First-principles data

B3P2N [Imm2] by mBJ => directional harmonic mean hole mass ⟨1/mh*⟩⁻¹ 0.335 m₀
zinc blende BeSe [F-43m], under biaxial strain of -0.75% in the (001) plane by PBEsol => directional harmonic mean hole mass ⟨1/mh*⟩⁻¹ 0.351 m₀, shear modulus (VRH average) 54.83 GPa, Young's modulus (Voigt–Reuss–Hill average) 134.9 GPa, strain-induced change in total energy 1.157 meV atom⁻¹, mean in-plane stress σ∥ (positive = tensile) -1.093 GPa
InAlN2 [R3m], +3% biaxial strain in the (0001) plane by revPBE+D3(BJ) => directional harmonic mean hole mass ⟨1/mh*⟩⁻¹ 0.344 m₀
wurtzite MgTe by PBE+D3(BJ) => directional harmonic mean hole mass ⟨1/mh*⟩⁻¹ 0.468 m₀
AlScNAs [P3m1] by PBEsol => directional harmonic mean hole mass ⟨1/mh*⟩⁻¹ 0.300 m₀
antifluorite Rb2Se by LDA (remark: doubtful) => directional harmonic mean hole mass ⟨1/mh*⟩⁻¹ 2.263 m₀
aluminum arsenide AlAs, -1.2% strain applied along the [110] axis by AM05 => directional harmonic mean hole mass ⟨1/mh*⟩⁻¹ 0.246 m₀, strain-induced change in total energy 1.123 meV atom⁻¹, uniaxial stress σ (positive in tension) -1.300 GPa
ZnSiN2 [P3m1] by SCAN => directional harmonic mean hole mass ⟨1/mh*⟩⁻¹ 0.719 m₀